DFT results

SrAsH in R3m, (0001) biaxial strain, ε = -0.75% | PET-OMat-S+D3(BJ) (machine-learned potential) | atomic volume 21.3 A^3/atom
YIn4 in P21/m | HSEsol | calculated energy gap 0.00 eV
Ga4Al3P3Sb4 in R3m, (0001) biaxial strain, ε = +1.6% | DFT (PBEsol) | E_strain 4.986 meV/atom | average of the two in-plane principal stresses (tension taken as positive) 2.012 GPa
ThFe2Si2 in I4/mmm, uniaxial [100] strain of -3.6% | PET-OMat-S (machine-learned potential) (remark: without LO-TO splitting) | ω_max(Γ) 429 cm⁻¹
CuOF in C2/m | BEEF-vdW (remark: doubtful: it includes the strain energy of another functional's geometry) | enthalpy of formation -0.77 eV per atom
AuAg4Zn4 in I4/mmm | r2SCAN meta-GGA | atomic volume 15.8 A^3/atom
In3Al2N2P3 in R3m | HSE06 hybrid DFT (remark: doubtful: it includes the strain energy of another functional's geometry) | enthalpy of formation -0.30 eV per atom
Mg3LuTi2N3O3 in C2/m | DFT (PBEsol) | average DOS within approximately ±0.4 eV of the Fermi level 0.289 states/eV per atom | shear modulus (VRH average) 143.0 GPa | modulus of elasticity (Hill average) 345.1 GPa | ν (Hill average) 0.206 | aggregate compressional wave velocity V_P 8.082 km/s | shear sound speed (polycrystalline) 4.917 km/s